{"formula": "trigonal Mo2ScTlO8", "sg": "P-3m1", "case": "conduction-band electrons", "xc": "r2SCAN + SOC", "Seebeck coefficient at 300 K (doping 1e+18 per cm³) [μV/K]": -644, "Seebeck coefficient at 300 K (doping 1e+19 per cm³) [μV/K]": -446, "Seebeck coefficient at 300 K (doping 1e+20 per cm³) [μV/K]": -253, "Seebeck coefficient at 300 K (doping 1e+21 per cm³) [μV/K]": -77}
{"formula": "hexagonal CrMg6N5", "sg": "P63/mcm", "xc": "r2SCAN meta-GGA", "remark": "has imaginary modes", "most imaginary phonon frequency [cm-1]": -87, "highest phonon frequency [cm-1]": 936, "highest longitudinal phonon frequency at gamma [cm-1]": 936}